Simulation summary

Formula	Space group	Functional	Result
Sr₄IrZn₃	Pmm2, No. 25	r²SCAN	elastic constant (C44) 21.4 GPa; elastic constant (C55) 16.2 GPa; elastic constant (C66) 15.9 GPa
Pt₂BiTe	P-6m2, No. 187	r²SCAN	reflectance (450 nm) 57 %; reflectance (550 nm) 64 %; reflectance (633 nm) 67 %; reflectance (650 nm) 68 %
KNaPb₂Cl₆	R3, No. 146	r2SCAN+rVV10	energy of formation -1.72 eV/atom
Cr2TiO8	C2/c	HSE	theoretical least direct gap 3.75 eV; theoretical band gap with spin-orbit coupling 3.70 eV
BeGeN2	Pna21	r²SCAN	mean electron mass 0.37 m_e
Ca₂IrO₄	Pbca, No. 61	r²SCAN	electrons per atom (filled shells, Ir 5d) 6.7; band centre from the valence band top (filled shells, Ir 5d) -3.51 eV; electrons per atom (filled shells, O 2p) 5.1; band centre from the valence band top (filled shells, O 2p) -3.80 eV
La₈O₈Te₃Se	P4/mmm, No. 123	r2SCAN + spin-orbit coupling	r2SCAN gap with the coupling 2.19 eV
V₂Pt₉Zn	P4/mmm, No. 123	r2SCAN + spin-orbit coupling	magnetic anisotropy constant 2.38 MJ/m³; magnetic anisotropy energy 1.3 meV per magnetic atom